Relaxed structures from a DFT study of the aqueous equilibrium [TiO(H2O)5]²⁺ + C9H7NO ⇌ [TiO(C9H7NO)(H2O)4]²⁺ + H2O; ligand, in any protonation state: 8-hydroxyquinolinate

They can include metastable forms and fragments. Learned potentials proposed many of the starting structures.

A dissolved species (9 C, 15 H, 1 N, 6 O and 1 Ti atoms, charge +2, singlet), relaxed in B3LYP-D4 in a continuum of water:
32
pbc="F F F"
Ti 0.965 -0.481 2.307
O -0.402 -0.039 1.137
C -1.359 0.324 0.303
C -2.639 0.671 0.72
C -3.63 1.053 -0.213
C -3.365 1.094 -1.568
C -2.071 0.748 -2.038
C -1.709 0.763 -3.41
C -0.431 0.415 -3.808
C 0.507 0.046 -2.834
N 0.171 0.032 -1.547
C -1.075 0.365 -1.095
H -2.866 0.642 1.787
H -4.624 1.319 0.155
H -4.128 1.388 -2.29
H -2.459 1.056 -4.148
H -0.136 0.422 -4.857
H 1.533 -0.24 -3.071
O 0.652 -2.539 1.946
O 1.753 1.473 2.17
O 2.906 -1.078 2.998
O 0.353 -0.39 3.82
O 2.288 -0.73 0.197
H 0.896 -0.246 -0.855
H 1.052 -3.187 2.549
H 0.791 -2.874 1.043
H 2.133 1.762 1.323
H 2.355 1.785 2.866
H 3.179 -0.802 3.889
H 3.683 -0.983 2.422
H 2.617 -1.624 0.006
H 3.058 -0.147 0.095

A dissolved species (9 C, 13 H, 1 N, 5 O and 1 Ti atoms, charge +2, singlet), relaxed in B3LYP-D4 in a continuum of water:
29
pbc="F F F"
Ti 1.031 2.256 1.099
O 0.389 0.746 0.212
C 0.404 -0.586 0.222
C 1.316 -1.356 0.931
C 1.267 -2.769 0.88
C 0.317 -3.431 0.128
C -0.634 -2.683 -0.613
C -1.646 -3.269 -1.415
C -2.544 -2.48 -2.114
C -2.444 -1.086 -2.021
N -1.493 -0.536 -1.268
C -0.578 -1.261 -0.556
H 2.077 -0.85 1.528
H 2.003 -3.339 1.452
H 0.279 -4.521 0.089
H -1.706 -4.358 -1.472
H -3.326 -2.917 -2.734
H -3.113 -0.4 -2.541
O -0.831 2.589 1.989
O 0.949 4.34 0.797
O 2.662 2.406 -0.197
O 1.854 1.869 2.446
H -0.886 3.093 2.82
H 2.526 2.641 -1.131
H 1.505 4.817 0.158
H -1.427 0.484 -1.206
H 0.165 4.884 0.978
H -1.59 2.859 1.444
H 3.474 2.857 0.094

A dissolved species (9 C, 15 H, 1 N, 6 O and 1 Ti atoms, charge +2, singlet), relaxed in B3LYP-D4 in a continuum of water:
32
pbc="F F F"
Ti -0.733 1.529 -2.403
O -0.502 0.968 0.125
C -0.209 0.155 1.174
C -0.683 0.394 2.451
C -0.352 -0.464 3.524
C 0.456 -1.564 3.327
C 0.959 -1.839 2.03
C 1.796 -2.951 1.754
C 2.264 -3.185 0.476
C 1.895 -2.303 -0.548
N 1.113 -1.258 -0.3
C 0.621 -0.974 0.946
H -1.322 1.265 2.62
H -0.746 -0.24 4.517
H 0.721 -2.232 4.148
H 2.063 -3.621 2.575
H 2.908 -4.034 0.246
H 2.222 -2.424 -1.582
O -2.341 0.212 -2.153
O 0.55 0.178 -2.499
O 0.676 2.989 -1.867
O -1.035 2.011 -3.927
O -2.008 2.817 -1.191
H -1.085 1.697 0.404
H 0.871 -0.643 -1.125
H -3.198 0.403 -2.571
H -2.528 -0.138 -1.264
H 0.917 -0.146 -3.335
H 0.991 3.009 -0.946
H 0.538 3.913 -2.136
H -2.971 2.697 -1.255
H -1.847 3.776 -1.216

A dissolved species (9 C, 15 H, 1 N, 6 O and 1 Ti atoms, charge +2, singlet), relaxed in B3LYP-D4 in a continuum of water:
32
pbc="F F F"
Ti 1.01 0.407 -2.067
O -0.42 0.625 -0.919
C -1.326 0.032 -0.142
C -2.642 -0.145 -0.545
C -3.59 -0.755 0.308
C -3.239 -1.193 1.57
C -1.904 -1.032 2.022
C -1.462 -1.451 3.302
C -0.148 -1.27 3.693
C 0.748 -0.667 2.801
N 0.336 -0.272 1.599
C -0.95 -0.42 1.156
H -2.933 0.201 -1.538
H -4.615 -0.876 -0.046
H -3.968 -1.661 2.234
H -2.181 -1.921 3.977
H 0.208 -1.586 4.674
H 1.8 -0.496 3.034
O 1.28 -1.353 -1.83
O 2.347 0.672 -0.275
O 1.101 2.581 -1.972
O 2.925 0.714 -3.036
O 0.254 0.417 -3.705
H 1.032 0.154 0.962
H 1.457 -1.84 -1.009
H 2.677 1.567 -0.09
H 3.117 0.081 -0.211
H 1.933 3.041 -2.171
H 0.718 3.019 -1.194
H 3.673 1.085 -2.54
H 2.912 1.16 -3.899
H -0.151 1.184 -4.143

A dissolved species (9 C, 13 H, 1 N, 5 O and 1 Ti atoms, charge +2, singlet), relaxed in B3LYP-D4 in a continuum of water:
29
pbc="F F F"
Ti 1.026 2.26 1.096
O 0.401 0.749 0.2
C 0.414 -0.584 0.217
C 1.329 -1.351 0.925
C 1.279 -2.764 0.882
C 0.324 -3.429 0.138
C -0.63 -2.683 -0.602
C -1.647 -3.273 -1.395
C -2.548 -2.487 -2.093
C -2.446 -1.092 -2.007
N -1.491 -0.54 -1.262
C -0.573 -1.262 -0.553
H 2.093 -0.842 1.517
H 2.017 -3.332 1.453
H 0.286 -4.519 0.104
H -1.708 -4.363 -1.447
H -3.334 -2.926 -2.706
H -3.118 -0.409 -2.527
O -0.862 2.586 1.935
O 0.959 4.348 0.81
O 2.677 2.408 -0.175
O 1.823 1.873 2.459
H -0.952 3.152 2.72
H 2.553 2.633 -1.113
H 1.513 4.82 0.166
H -1.424 0.481 -1.206
H 0.175 4.893 0.988
H -1.617 2.786 1.354
H 3.482 2.866 0.123

A dissolved species with 12 outer waters (9 C, 39 H, 1 N, 18 O and 1 Ti atoms, charge +2, singlet), relaxed in B3LYP-D4 in a continuum of water:
68
pbc="F F F"
Ti -0.734 0.207 -0.978
O -2.201 0.655 0.181
C -3.011 -0.068 0.961
C -4.283 -0.459 0.565
C -5.135 -1.169 1.443
C -4.738 -1.491 2.726
C -3.443 -1.118 3.17
C -2.95 -1.404 4.469
C -1.675 -1.021 4.844
C -0.864 -0.359 3.911
N -1.327 -0.083 2.697
C -2.582 -0.42 2.275
H -4.619 -0.197 -0.44
H -6.129 -1.455 1.093
H -5.398 -2.029 3.409
H -3.597 -1.934 5.172
H -1.282 -1.233 5.838
H 0.161 -0.052 4.122
O -0.638 -1.521 -0.495
O 0.545 0.658 0.729
O -0.648 2.376 -1.266
O 1.193 0.346 -1.922
O -1.512 0.012 -2.578
H -0.677 0.345 2.006
H -0.383 -1.957 0.369
H 0.85 1.586 0.93
H 1.289 0.038 0.957
H 0.26 2.726 -1.418
H -1.008 2.898 -0.51
H 1.683 1.175 -1.697
H 1.208 0.274 -2.923
H -1.447 0.597 -3.383
O -1.627 3.316 1.09
H -2.035 2.428 1.065
H -2.36 3.947 1.16
O 1.233 0.082 -4.558
H 2.09 0.232 -4.985
H 1.009 -0.881 -4.702
O 0.192 -2.723 1.733
H 1.067 -2.267 1.746
H 0.394 -3.647 1.524
O 2.931 -1.748 -1.215
H 2.412 -0.971 -1.517
H 3.815 -1.675 -1.647
O 0.477 -2.475 -4.726
H 1.001 -3.066 -5.287
H 0.598 -2.815 -3.799
O 1.183 3.172 1.337
H 0.244 3.444 1.395
H 1.548 3.208 2.254
O -1.112 1.474 -4.795
H -0.202 1.1 -4.859
H -0.988 2.412 -4.584
O 2.413 -1.163 1.35
H 2.771 -1.424 0.46
H 3.173 -0.938 1.906
O 0.788 -3.28 -2.148
H 1.656 -2.906 -1.878
H 0.156 -2.726 -1.64
O 2.22 3.217 3.877
H 1.661 2.725 4.499
H 3.082 2.774 3.924
O 2.048 2.843 -1.241
H 2.612 3.498 -1.678
H 1.969 3.106 -0.296
O 5.42 -1.643 -2.394
H 5.378 -1.757 -3.356
H 5.875 -0.795 -2.27

A dissolved species with 12 outer waters (9 C, 39 H, 1 N, 18 O and 1 Ti atoms, charge +2, singlet), relaxed in B3LYP-D4 in a continuum of water:
68
pbc="F F F"
Ti -0.355 -0.489 -0.574
O -1.863 -0.04 0.493
C -2.735 -0.645 1.302
C -4.049 -0.889 0.926
C -4.965 -1.489 1.82
C -4.589 -1.847 3.099
C -3.256 -1.618 3.525
C -2.786 -1.949 4.822
C -1.475 -1.703 5.186
C -0.608 -1.127 4.247
N -1.045 -0.812 3.032
C -2.332 -1.022 2.617
H -4.364 -0.601 -0.078
H -5.99 -1.663 1.484
H -5.295 -2.304 3.795
H -3.481 -2.404 5.532
H -1.099 -1.95 6.178
H 0.442 -0.916 4.453
O -0.246 -2.189 -0.001
O 0.88 0.004 1.148
O -0.186 1.649 -1.003
O 1.493 -0.466 -1.508
O -1.111 -0.81 -2.214
H -0.357 -0.424 2.351
H 0.505 -2.79 -0.243
H 1.164 0.929 1.425
H 1.661 -0.601 1.23
H 0.718 2.053 -0.929
H -0.81 2.224 -0.481
H 2.334 -0.099 -1.125
H 1.555 -0.389 -2.499
H -1.079 -0.106 -2.905
O -2.375 2.813 -5.337
H -3.258 2.888 -4.941
H -2.105 3.73 -5.501
O 2.966 -1.744 1.042
H 3.285 -2.249 1.805
H 2.685 -2.407 0.374
O 1.904 -3.524 -0.957
H 1.556 -3.342 -1.867
H 1.96 -4.489 -0.881
O 2.287 2.711 -0.693
H 2.656 3.383 -1.285
H 2.937 1.972 -0.659
O 5.736 -0.253 -2.304
H 5.495 -1.042 -2.815
H 5.864 0.438 -2.974
O -2.057 2.817 0.507
H -2.281 1.882 0.674
H -1.647 3.126 1.346
O 1.559 -0.244 -4.172
H 2.341 0.205 -4.525
H 0.819 0.408 -4.231
O 0.602 -2.86 -3.324
H 1.12 -2.205 -3.827
H -0.096 -2.299 -2.923
O -0.757 3.597 2.848
H -0.737 4.548 3.042
H -1.111 3.184 3.653
O 1.602 2.397 1.953
H 1.84 2.789 1.086
H 0.801 2.876 2.262
O -0.604 1.371 -3.809
H -1.242 1.921 -4.323
H -0.5 1.788 -2.93
O 3.801 0.421 -0.482
H 4.508 0.17 -1.125
H 3.766 -0.293 0.189

A dissolved species with 12 outer waters (9 C, 39 H, 1 N, 18 O and 1 Ti atoms, charge +2, singlet), relaxed in B3LYP-D4 in a continuum of water:
68
pbc="F F F"
Ti -0.529 -0.308 0.171
O -1.691 -0.475 -1.315
C -2.468 0.182 -2.165
C -3.828 0.381 -1.959
C -4.617 1.073 -2.907
C -4.067 1.58 -4.069
C -2.682 1.405 -4.319
C -2.031 1.89 -5.482
C -0.676 1.69 -5.671
C 0.051 0.999 -4.691
N -0.555 0.541 -3.6
C -1.891 0.706 -3.361
H -4.28 -0.014 -1.047
H -5.683 1.205 -2.707
H -4.674 2.114 -4.801
H -2.621 2.427 -6.229
H -0.16 2.056 -6.559
H 1.122 0.806 -4.768
O -0.334 -2.352 0.37
O -0.243 1.704 -0.323
O 1.36 -0.156 1.131
O -1.485 -0.029 1.481
O 1.183 -0.57 -1.736
H 0.03 0.044 -2.889
H -0.115 -2.647 1.315
H 0.37 -2.763 -0.205
H 0.377 1.9 -1.044
H 0.026 2.281 0.465
H 1.338 0.298 2.029
H 2.06 0.307 0.59
H 1.509 -1.494 -1.67
H 1.945 0.006 -1.508
O 0.524 3.078 1.748
H 0.698 2.423 2.465
H -0.106 3.75 2.108
O 3.075 1.045 -0.52
H 2.999 2.019 -0.327
H 4.017 0.826 -0.456
O 2.78 -2.574 1.518
H 3.693 -2.405 1.796
H 2.356 -1.689 1.444
O 2.73 3.618 0.194
H 1.943 3.529 0.784
H 2.447 4.212 -0.518
O -2.452 -4.252 0.466
H -2.551 -4.741 -0.365
H -1.799 -3.547 0.271
O 1.821 -3.158 -0.978
H 1.974 -4.03 -1.372
H 2.373 -3.108 -0.161
O 1.151 1.019 3.469
H 0.51 0.37 3.851
H 1.956 1.009 4.039
O 3.411 1.051 5.035
H 4.153 1.492 4.592
H 3.745 0.163 5.24
O -0.752 -0.884 4.01
H -1.161 -0.562 3.176
H -0.336 -1.728 3.73
O -1.063 -5.487 2.526
H -0.585 -6.263 2.197
H -1.586 -5.159 1.755
O 0.326 -3.163 2.765
H 1.286 -3.229 2.592
H -0.047 -4.081 2.772
O -1.235 4.93 2.73
H -0.939 5.846 2.611
H -2.097 4.894 2.285

A dissolved species with 12 outer waters (9 C, 39 H, 1 N, 18 O and 1 Ti atoms, charge +2, singlet), relaxed in B3LYP-D4 in a continuum of water:
68
pbc="F F F"
Ti 0.315 -0.147 0.885
O -1.273 -0.316 -0.124
C -2.251 0.332 -0.736
C -3.477 0.595 -0.132
C -4.507 1.265 -0.83
C -4.337 1.685 -2.135
C -3.103 1.443 -2.79
C -2.841 1.839 -4.127
C -1.618 1.574 -4.718
C -0.634 0.912 -3.969
N -0.873 0.544 -2.715
C -2.064 0.771 -2.082
H -3.629 0.265 0.897
H -5.455 1.448 -0.318
H -5.132 2.2 -2.677
H -3.625 2.356 -4.685
H -1.401 1.869 -5.744
H 0.354 0.674 -4.364
O 0.458 -2.168 1.09
O 0.399 1.831 0.198
O 2.348 0.006 1.203
O -0.203 0.201 2.431
O 1.269 -0.64 -1.445
H -0.097 0.075 -2.193
H 0.93 -2.58 1.888
H 0.595 -2.722 0.275
H 1.139 2.234 -0.337
H 0.14 2.471 0.908
H 2.778 0.096 2.099
H 2.985 0.237 0.479
H 1.238 -1.617 -1.552
H 2.203 -0.352 -1.518
O 1.619 -3.113 3.213
H 2.593 -3.004 3.097
H 1.375 -2.405 3.851
O 3.398 0.011 3.634
H 2.595 -0.185 4.179
H 3.813 0.798 4.019
O 1.014 -0.793 4.639
H 0.569 -0.611 5.479
H 0.465 -0.377 3.929
O 3.664 0.625 -1.034
H 4.604 0.595 -1.268
H 3.341 1.541 -1.222
O -2.043 -3.081 -1.718
H -2.434 -2.95 -0.818
H -2.225 -2.257 -2.194
O -2.526 -1.304 2.934
H -1.718 -0.761 2.801
H -2.339 -1.838 3.721
O 2.309 2.945 -1.29
H 1.909 3.231 -2.154
H 2.687 3.746 -0.895
O 0.604 -3.285 -1.311
H -0.369 -3.286 -1.531
H 0.955 -4.153 -1.56
O 1.167 3.733 -3.619
H 0.199 3.725 -3.553
H 1.363 3.133 -4.356
O 4.326 -2.529 2.985
H 4.624 -2.51 2.063
H 4.164 -1.587 3.217
O -0.547 3.015 2.437
H 0.084 3.488 3.001
H -0.511 2.084 2.742
O -3.195 -2.899 0.767
H -3.261 -3.792 1.139
H -2.902 -2.331 1.521
